Compound & Symmetry & Case & Method & Remark & Result \\
\hline
CaYPt4In2 & P-6m2 & (11-20) surface, 11.3 Å film & HSE06 hybrid DFT & doubtful & density of states within about 0.2 eV of the Fermi level 0.318 states/eV per atom \\
AlGaNAs & No. 31 & (100) face, 6.9 Å thick & mBEEF & - & electron affinity 3.78 eV \\
cadmium(II) iodide & - & $\mathrm{V_{Cd}}$[0] in a sheet, supercell of 36 atoms & HSE12 & doubtful: the run may have ended in a false, metastable or unconverged electronic or spin state & ionization energy 7.27 eV \\
orthorhombic CuGeO3 & Pmma & S substituting for O (3-fold site), 1 in 18 & N12 & not the ground state; doubtful: the moment doesn't fit the electron count, so bands are partly filled on this k-mesh & net spin moment of the cell 3.188 μB; largest spin moment on one atom 0.488 μB \\
SnIn$_{2}$MgO$_{6}$ & No. 146 & $\mathrm{V_{Mg}}$[0], supercell of 40 atoms & DFT (PBEsol) & - & calculated widest gap near the Fermi level 1.638 eV; calculated gap between filled and empty levels 0.038 eV \\
BaCaS2 & P63/mmc & (11-20) surface, 6.2 Å film & DFT (PBEsol) & - & ionization energy 3.79 eV \\
SrSc2O4 & Cmcm & Pb substituting for Sc, 1 in 12 & MS-PBEl & - & net spin moment of the cell 0.999 μB; largest spin moment on one atom 0.259 μB \\
Cr$_{2}$Ti$_{6}$C$_{3}$N$_{5}$ & No. 1 & $\mathrm{V_{C}}$[0] (site 1 of 3), 32-atom cell, μ$_{i}$ = μ$_{i}$(pure element) & DFT-LDA & doubtful: it includes the strain energy of another functional's geometry & formation energy 0.98 eV \\
Ag$_{4}$SiSe$_{4}$ & No. 8 & (010) face, 4.4 Å thick & DFT (PBEsol) & - & surface energy 0.44 J/m2 \\
MoBaF$_{6}$ & No. 166 & (11$\bar{2}$0) face, 7.5 Å thick & r2SCAN meta-GGA & - & mean distance to the nearest neighbour 2.051 Å; distance between the film's outermost nuclei 6.442 Å; shortest distance between two atoms 1.905 Å \\
AsP3 & R3 & neutral As-on-P antisite, 36-atom cell, As-rich & DFT (PBEsol) & - & formation energy 0.17 eV \\
ordered Sn$_{0.5}$Si$_{0.25}$Ge$_{0.25}$SSe & No. 2 & - & rev-vdW-DF2 & - & energy of mixing from SnGeS2Se2 and SnSiS2Se2 in the C2/m structure -1.897 meV/atom \\